First-principles data

As2C2CrTi3(10-10) surface [P3m1], terminated by As (out of TiCrAs) over 2 Ti (out of Ti2As) and 2 C; r2SCAN; vacuum work function: 4.6 eV
Mn2InCr3Se8 [R-3m], (10-10) surface, ending in half a plane of Cr2Se4 over Se; r2SCAN; surface energy per unit area: 0.9 J/m^2
Ba3P6Si4(001) surface [P2_1/m], terminated by 2 P over Ba, from the bulk band edges; r2SCAN; E_vac − E_CBM: 3.7 eV
InGa3N4 [Cm], Si on Ga's site, site 2a at 0.5 0 0.5, in equilibrium with the phases into which the crystal would decompose; r²SCAN with HSE06 band edges; formation energy (charge +1, Fermi level at VBM): -1.56 eV; formation energy (charge 0, Fermi level at VBM): 0.60 eV